dissociation of [Cu(C₂H₃N₃)(H₂O)₂]⁺ into [Cu(C₂H₃N₃)(OH)], H₂O and H⁺ in water, ligand, in any protonation state: 1,2,4-triazole by ωB97M-V/C-PCM//B3LYP-D4 with no outer waters and a literature proton hydration energy (remark: the same calculation in ωB97M-V/SMD missed its lab check) → pK_a at 25 °C 6.2
aqueous acid–base equilibrium C₁₀H₁₇N₂O₈⁺ ⇌ H⁺ + C₁₀H₁₆N₂O₈, ligand, in any protonation state: ethylenediaminetetraacetate by PBE0-D3(BJ)/SMD//B3LYP-D4 with 12 explicit outer waters (remark: the method's mean absolute error on like measurements is 1.6 log units) → pK_a at 25 °C 2.3
deprotonation of [In(CH₃N₅)(OH)(H₂O)₄]²⁺ in water to give [In(CH₃N₅)(OH)₂(H₂O)₃]⁺ and H⁺, ligand, in any protonation state: 5-aminotetrazolate by PBE0-D3(BJ)/SMD//B3LYP-D4 with 12 explicit outer waters (remark: the same calculation in ωB97M-V/SMD missed its lab check; the method's mean absolute error on like measurements is 2.2 log units) → pK_a at 25 °C 6.7
deprotonation of [Ru(C₂H₃O₂)(H₂O)₅]²⁺ in water to give [Ru(C₂H₃O₂)(OH)(H₂O)₄]⁺ and H⁺, ligand, in any protonation state: acetate by r2SCAN-D4/SMD//B3LYP-D4 with 12 explicit outer waters (remark: the same calculation in ωB97M-V/SMD missed its lab check; the method's mean absolute error on like measurements is 2.6 log units; a structure keeps a stray imaginary mode) → pK_a at 25 °C 0.5
dissociation of [Ge(OH)(H₂O)₂]⁺ into [Ge(OH)₂(H₂O)] and H⁺ in aqueous solution by r2SCAN-D4/SMD//B3LYP-D4 with 12 explicit outer waters (remark: the same calculation in ωB97M-V/SMD missed its lab check; the method's mean absolute error on like measurements is 2.6 log units) → pK_a at 25 °C -0.2
aqueous-phase conversion of [NbOF₃(OH)(H₂O)]⁻ to [NbOF₃(OH)₂]²⁻ with release of H⁺ by ωB97M-V/C-PCM//B3LYP-D4 with no outer waters and a literature proton hydration energy (remark: the same calculation in ωB97M-V/SMD missed its lab check) → pK_a at 25 °C 12.0
the aqueous equilibrium [CeO(H2O)6]²⁺ ⇌ [Ce(OH)3(H2O)4]⁺ + H⁺ by PBE0-D3(BJ)/SMD//B3LYP-D4 with 12 explicit outer waters (remark: the same calculation in ωB97M-V/SMD missed its lab check; the method's mean absolute error on like measurements is 2.2 log units) → pK_a at 25 °C 4.9
aqueous equilibrium HP2O7³⁻ ⇌ P2O7⁴⁻ + H⁺, ligand, in any protonation state: pyrophosphate by ωB97M-V/SMD//B3LYP-D4 with 12 explicit outer waters (remark: the method's mean absolute error on like measurements is 1.1 log units) → pK_a at 25 °C 9.1, standard Gibbs energy of reaction (Δ_rG°) at 25 °C 51.9 kJ/mol
deprotonation of [Ga(C₅H₇O₂)(H₂O)₄]²⁺ in water to give [Ga(C₅H₇O₂)(OH)(H₂O)₃]⁺ and H⁺, ligand, in any protonation state: acetylacetonate by LC-ωPBE-D3(BJ)/SMD//B3LYP-D4 with no outer waters and a literature proton hydration energy (remark: the same calculation in ωB97M-V/SMD missed its lab check; the method's mean absolute error on like measurements is 4.1 log units) → pK_a at 25 °C 1.1
dissociation of [Ni(C₂H₄NO₂)(H₂O)₄]⁺ into [Ni(C₂H₄NO₂)(OH)(H₂O)₃] and H⁺ in aqueous solution, ligand, in any protonation state: glycinate by LC-ωPBE-D3(BJ)/SMD//B3LYP-D4 with no outer waters and a literature proton hydration energy (remark: the same calculation in ωB97M-V/SMD missed its lab check; the method's mean absolute error on like measurements is 4.1 log units) → pK_a at 25 °C 15.5
deprotonation of [Co(C₆H₅N₃)(H₂O)₅]²⁺ in water to give [Co(C₆H₄N₃)(H₂O)₅]⁺ and H⁺, ligand, in any protonation state: benzotriazole by ωB97M-V/C-PCM//B3LYP-D4 with no outer waters and a literature proton hydration energy (remark: the same calculation in ωB97M-V/SMD missed its lab check) → pK_a at 25 °C 2.0
reaction [In(NH₃)₃(H₂O)₃]³⁺ ⇌ [In(NH₃)₃(OH)(H₂O)₂]²⁺ + H⁺ in aqueous solution by PBE0-D3(BJ)/SMD//B3LYP-D4 with no outer waters and a literature proton hydration energy (remark: the same calculation in ωB97M-V/SMD missed its lab check; the method's mean absolute error on like measurements is 4.1 log units) → pK_a at 25 °C 3.8
deprotonation of [Ru(C₂H₄NO₂)(H₂O)₄]²⁺ in water to give [Ru(C₂H₄NO₂)(OH)(H₂O)₃]⁺ and H⁺, ligand, in any protonation state: glycinate by ωB97M-V/C-PCM//B3LYP-D4 with no outer waters and a literature proton hydration energy (remark: the same calculation in ωB97M-V/SMD missed its lab check) → pK_a at 25 °C -7.6
the aqueous equilibrium [Ru(NH2OH)(H2O)5]³⁺ ⇌ [Ru(NH2OH)(OH)(H2O)4]²⁺ + H⁺, ligand, in any protonation state: hydroxylamine by PBE0-D3(BJ)/SMD//B3LYP-D4 with 12 explicit outer waters (remark: the same calculation in ωB97M-V/SMD missed its lab check; the method's mean absolute error on like measurements is 2.2 log units; a structure keeps a stray imaginary mode) → pK_a at 25 °C -1.6
the aqueous equilibrium [Sb(C4H4O6)(OH)(H2O)2] ⇌ [Sb(C4H3O6)(OH)(H2O)]⁻ + H2O + H⁺, ligand, in any protonation state: L-tartrate by r2SCAN-D4/SMD//B3LYP-D4 with 12 explicit outer waters (remark: the same calculation in ωB97M-V/SMD missed its lab check; the method's mean absolute error on like measurements is 2.6 log units) → pK_a at 25 °C 2.0
dissociation of [Pb(H₂PO₄)(H₂O)₄]⁺ into [Pb(HPO₄)(H₂O)₃], H₂O and H⁺ in water, ligand, in any protonation state: phosphate by r2SCAN-D4/SMD//B3LYP-D4 with no outer waters and a literature proton hydration energy (remark: the same calculation in ωB97M-V/SMD missed its lab check; the method's mean absolute error on like measurements is 4.0 log units) → pK_a at 25 °C 2.2
the aqueous equilibrium [MoO2(H3SiO4)(OH)(H2O)2] ⇌ [MoO3(H3SiO4)]⁻ + 2 H2O + H⁺, ligand, in any protonation state: silicate by ωB97M-V/C-PCM//B3LYP-D4 with no outer waters and a literature proton hydration energy (remark: the same calculation in ωB97M-V/SMD missed its lab check) → pK_a at 25 °C -1.4
deprotonation of [Ga(C₂H₄NO₂)(H₂O)₄]²⁺ in water to give [Ga(C₂H₄NO₂)(OH)(H₂O)₃]⁺ and H⁺, ligand, in any protonation state: glycinate by LC-ωPBE-D3(BJ)/SMD//B3LYP-D4 with no outer waters and a literature proton hydration energy (remark: the same calculation in ωB97M-V/SMD missed its lab check; the method's mean absolute error on like measurements is 4.1 log units) → pK_a at 25 °C -0.2
aqueous-phase conversion of [GeF₄(OH)(H₂O)]⁻ to [GeF₄(OH)₂]²⁻ with release of H⁺ by ωB97M-V/SMD//B3LYP-D4 with 12 explicit outer waters (remark: this method missed its lab check; the method's mean absolute error on like measurements is 1.6 log units) → pK_a at 25 °C 5.2, standard Gibbs energy of reaction (Δ_rG°) at 25 °C 29.9 kJ/mol
reaction [In(H₂O)₆]³⁺ ⇌ [In(OH)(H₂O)₅]²⁺ + H⁺ in aqueous solution by LC-ωPBE-D3(BJ)/SMD//B3LYP-D4 with no outer waters and a literature proton hydration energy (remark: the same calculation in ωB97M-V/SMD missed its lab check; the method's mean absolute error on like measurements is 4.1 log units) → pK_a at 25 °C 0.7
aqueous equilibrium [Ce(OH)(H2O)7]³⁺ ⇌ [CeO(H2O)6]²⁺ + H2O + H⁺ by PBE0-D3(BJ)/SMD//B3LYP-D4 with 12 explicit outer waters (remark: the same calculation in ωB97M-V/SMD missed its lab check; the method's mean absolute error on like measurements is 2.2 log units) → pK_a at 25 °C -2.5
reaction [Cu(H₂O)₆]³⁺ ⇌ [Cu(OH)(H₂O)₅]²⁺ + H⁺ in aqueous solution by PBE0-D3(BJ)/SMD//B3LYP-D4 with no outer waters and a literature proton hydration energy (remark: the same calculation in ωB97M-V/SMD missed its lab check; the method's mean absolute error on like measurements is 4.1 log units; a ligand is largely a radical, so the oxidation state is only formal) → pK_a at 25 °C -11.3
the aqueous equilibrium [Zn(C2H4NO2)(H2O)4]⁺ ⇌ [Zn(C2H4NO2)(OH)(H2O)3] + H⁺, ligand, in any protonation state: glycinate by PBE0-D3(BJ)/SMD//B3LYP-D4 with no outer waters and a literature proton hydration energy (remark: the same calculation in ωB97M-V/SMD missed its lab check; the method's mean absolute error on like measurements is 4.1 log units) → pK_a at 25 °C 12.0
acid dissociation [Sb(C₂H₃O₂)(OH)₂(H₂O)] ⇌ [Sb(C₂H₃O₂)(OH)₃]⁻ + H⁺ in water, ligand, in any protonation state: acetate by ωB97M-V/C-PCM//B3LYP-D4 with no outer waters and a literature proton hydration energy (remark: the same calculation in ωB97M-V/SMD missed its lab check) → pK_a at 25 °C 5.8
deprotonation of [VO(OH)(H₂O)₄]²⁺ in water to give [VO₂(H₂O)₄]⁺ and H⁺ by ωB97M-V/SMD//B3LYP-D4 with no outer waters and a literature proton hydration energy (remark: this method missed its lab check; the method's mean absolute error on like measurements is 4.1 log units) → pK_a at 25 °C -12.1, standard Gibbs energy of reaction (Δ_rG°) at 25 °C -69.1 kJ/mol
aqueous-phase conversion of [Ni(C₆H₅O₇)(H₂O)₃]⁻ to [Ni(C₆H₅O₇)(OH)(H₂O)₂]²⁻ with release of H⁺, ligand, in any protonation state: citrate by PBE0-D3(BJ)/SMD//B3LYP-D4 with no outer waters and a literature proton hydration energy (remark: the same calculation in ωB97M-V/SMD missed its lab check; the method's mean absolute error on like measurements is 4.1 log units) → pK_a at 25 °C 16.1
acid dissociation [Ti(H₃SiO₄)(OH)₃(H₂O)₂] ⇌ [TiO(H₃SiO₄)(OH)₂]⁻ + H⁺ + 2 H₂O in water, ligand, in any protonation state: silicate by r2SCAN-D4/SMD//B3LYP-D4 with no outer waters and a literature proton hydration energy (remark: the same calculation in ωB97M-V/SMD missed its lab check; the method's mean absolute error on like measurements is 4.0 log units) → pK_a at 25 °C 5.3
aqueous equilibrium [Sn(H2O)6]⁴⁺ ⇌ [Sn(OH)(H2O)5]³⁺ + H⁺ by ωB97M-V/C-PCM//B3LYP-D4 with no outer waters and a literature proton hydration energy (remark: the same calculation in ωB97M-V/SMD missed its lab check) → pK_a at 25 °C -30.0
the aqueous equilibrium [Fe(C6H5N3)(H2O)5]²⁺ ⇌ [Fe(C6H4N3)(H2O)5]⁺ + H⁺, ligand, in any protonation state: benzotriazole by LC-ωPBE-D3(BJ)/SMD//B3LYP-D4 with no outer waters and a literature proton hydration energy (remark: the same calculation in ωB97M-V/SMD missed its lab check; the method's mean absolute error on like measurements is 4.1 log units) → pK_a at 25 °C 8.5
dissociation of [Co(HO₂)(H₂O)₅]⁺ into [Co(HO₂)(OH)(H₂O)₄] and H⁺ in aqueous solution, ligand, in any protonation state: peroxide by ωB97M-V/SMD//B3LYP-D4 with 12 explicit outer waters (remark: this method missed its lab check; the method's mean absolute error on like measurements is 1.6 log units) → pK_a at 25 °C 9.9, standard Gibbs energy of reaction (Δ_rG°) at 25 °C 56.5 kJ/mol
acid dissociation [InCl₃(H₂O)₃] ⇌ [InCl₃(OH)(H₂O)₂]⁻ + H⁺ in water by PBE0-D3(BJ)/SMD//B3LYP-D4 with 12 explicit outer waters (remark: the same calculation in ωB97M-V/SMD missed its lab check; the method's mean absolute error on like measurements is 2.2 log units) → pK_a at 25 °C 3.3
the aqueous equilibrium [Fe(C2H3N3)(H2O)5]²⁺ ⇌ [Fe(C2H2N3)(H2O)5]⁺ + H⁺, ligand, in any protonation state: 1,2,4-triazole by PBE0-D3(BJ)/SMD//B3LYP-D4 with no outer waters and a literature proton hydration energy (remark: the same calculation in ωB97M-V/SMD missed its lab check; the method's mean absolute error on like measurements is 4.1 log units) → pK_a at 25 °C 8.9